First-principles data

Q: What does r²SCAN give for ordered ScAs0.125P0.375Sb0.5 in I4/mmm?
A: The heat of formation is -1.30 eV per atom.

Task: estimate the r²SCAN result for Zr2NiCu in P2_1/m.
Answer: heat of formation -0.30 eV per atom

Q: What does MACE-MPA-0 (machine-learned potential) give for SrCuMnTe3 in P21/m?
A: The heat of formation is -0.66 eV per atom.

Task: estimate the MS0 result for ordered Ba0.5Ca0.5 in P4/nmm (remark: doubtful: it includes the strain energy of another functional's geometry).
Answer: heat of formation 0.01 eV per atom

Task: estimate the MACE-MPA-0 (machine-learned potential) result for Ta3NbAu2 in Fmm2 (remark: doubtful: it relaxed to a cell whose proportions differ from the given one's by over 8%).
Answer: heat of formation 0.12 eV per atom

Task: estimate the PET-OMat-S+D3(BJ) (machine-learned potential) result for Th2S2SeH2 in R-3m.
Answer: heat of formation -1.53 eV per atom

Task: estimate the PET-OMat-S (machine-learned potential) result for Sc4FeCo3 in I4/mmm.
Answer: heat of formation -0.27 eV per atom

Q: What does HSE give for Pt6Al7InSi in P1?
A: The heat of formation is -1.02 eV per atom.

Task: estimate the HSE result for Sr3Zn11 in Immm.
Answer: heat of formation -0.18 eV per atom

Task: estimate the GGA-PBEsol result for Rh3Ga2Al2 in R-3m.
Answer: heat of formation -0.78 eV per atom

Q: What does r²SCAN give for silver(I) permanganate in P2_1/c?
A: The heat of formation is -1.00 eV per atom.

Q: What does PET-OMat-S (machine-learned potential) give for PdPtS4 in Fdd2?
A: The heat of formation is -0.17 eV per atom.

Task: estimate the DFT-LDA result for Y2RhNiAl in Imm2 (remark: doubtful: it includes the strain energy of another functional's geometry).
Answer: heat of formation -0.71 eV per atom

Task: estimate the HSE result for Zr5AlPb2 in I4/mcm (remark: doubtful: it includes the strain energy of another functional's geometry).
Answer: heat of formation -0.45 eV per atom

Q: What does r2SCAN+D3(BJ) give for BeZnS2 in I-42d (remark: doubtful: it includes the strain energy of another functional's geometry)?
A: The heat of formation is -1.13 eV per atom.

Task: estimate the r2SCAN+rVV10 result for ordered InSe0.5S0.5 in P-6m2 (remark: doubtful: it includes the strain energy of another functional's geometry).
Answer: heat of formation -0.69 eV per atom

Q: What does GGA-PBEsol give for Cu2SiSe4 in I-42m?
A: The heat of formation is -0.22 eV per atom.

Q: What does r2SCAN+D3(BJ) give for a two-dimensional crystal of Ti2Sn3S4Se6 in Cm (thickness 1 layer)?
A: The heat of formation is -0.75 eV per atom.

Q: What does mBEEF give for ordered In0.5Al0.5S in Ima2 (remark: doubtful: it includes the strain energy of another functional's geometry)?
A: The heat of formation is -0.90 eV per atom.

Task: estimate the SG4 result for ordered Hg0.5Zn0.5Se in Cm (remark: doubtful: it includes the strain energy of another functional's geometry).
Answer: heat of formation -0.39 eV per atom

Task: estimate the GGA-PBEsol result for Ba2SrV2O8 in R-3m.
Answer: heat of formation -2.94 eV per atom

Task: estimate the r²SCAN result for PtNi3Al4 in I4/mmm.
Answer: heat of formation -0.76 eV per atom

Task: estimate the r²SCAN result for Zr2CoGe in P2_1/m.
Answer: heat of formation -0.60 eV per atom

Q: What does HSE give for Ti2Pt2Pd in P4/mbm (remark: doubtful: it includes the strain energy of another functional's geometry)?
A: The heat of formation is -0.95 eV per atom.